Simulation summary

crystal, symmetry, observed, theory, result
Fe2O3, Cmc21, Fe2O3 (R-3c): density = 5.25 g/cm³ (288 to 293 K), r2SCAN+U+rVV10, calculated density 3.40 g/cm3
sphene (TiCaSiO5), C2/c, density = 3480 kg/m³ (titanite), r2SCAN, calculated density 3.54 g/cm3; decomposition energy ΔEd (compound minus competing phases) -28 meV/atom; cohesive energy of the solid 6.53 eV atom⁻¹
BaTh2S5, I4/mcm, -, r2SCAN, calculated density 6.11 g/cm3; cohesive energy of the solid 5.92 eV atom⁻¹
Ta2NaBS2, P-3m1, -, r2SCAN, calculated density 8.02 g/cm3; decomposition energy ΔEd (compound minus competing phases) 49 meV/atom; cohesive energy of the solid 6.01 eV atom⁻¹; density of states at the Fermi level 0.23 per eV per atom
Pd2CuCl6, P-1, -, r2SCAN+rVV10, calculated density 3.94 g/cm3; cohesive energy of the solid 3.03 eV atom⁻¹
AlBaRbF6, F-43m, -, r2SCAN+rVV10, calculated density 4.56 g/cm3; decomposition energy ΔEd (compound minus competing phases) 11 meV/atom; cohesive energy of the solid 5.24 eV atom⁻¹
CsLiCdTe2, I-4m2, -, r2SCAN+rVV10, calculated density 5.05 g/cm3; decomposition energy ΔEd (compound minus competing phases) -48 meV/atom; cohesive energy of the solid 2.81 eV atom⁻¹
half-Heusler PdMgSb, -, -, PBE, calculated density 6.54 g/cm3; decomposition energy ΔEd (compound minus competing phases) -111 meV/atom; cohesive energy of the solid 3.25 eV atom⁻¹; density of states at the Fermi level 0.43 per eV per atom
RuCeSi, P4/nmm, -, PBE, calculated density 7.46 g/cm3; decomposition energy ΔEd (compound minus competing phases) 47 meV/atom; cohesive energy of the solid 5.98 eV atom⁻¹; density of states at the Fermi level 1.75 per eV per atom
Ca3SbN, Pm-3m, -, r2SCAN, calculated density 3.73 g/cm3; decomposition energy ΔEd (compound minus competing phases) -130 meV/atom; cohesive energy of the solid 4.02 eV atom⁻¹
KNiP3O9, R3, -, r2SCAN+U, calculated density 2.70 g/cm3
CaLiSb, Pnma, -, r2SCAN, calculated density 3.80 g/cm3; decomposition energy ΔEd (compound minus competing phases) -85 meV/atom; cohesive energy of the solid 3.18 eV atom⁻¹
Fe2BaSb2, I4/mmm, -, r2SCAN+rVV10, calculated density 6.43 g/cm3; cohesive energy of the solid 3.93 eV atom⁻¹; density of states at the Fermi level 0.088 per eV per atom
RbGe2Cl5, Ama2, -, r2SCAN+rVV10, calculated density 2.94 g/cm3; decomposition energy ΔEd (compound minus competing phases) 51 meV/atom; cohesive energy of the solid 3.23 eV atom⁻¹
InZn3Sc2, R-3m, -, PBE, calculated density 5.96 g/cm3; decomposition energy ΔEd (compound minus competing phases) 56 meV/atom; cohesive energy of the solid 2.63 eV atom⁻¹; density of states at the Fermi level 0.99 per eV per atom
TaBa3S5, P6_3/mcm, -, r2SCAN+rVV10, calculated density 5.48 g/cm3; decomposition energy ΔEd (compound minus competing phases) 172 meV/atom; cohesive energy of the solid 5.28 eV atom⁻¹; density of states at the Fermi level 0.26 per eV per atom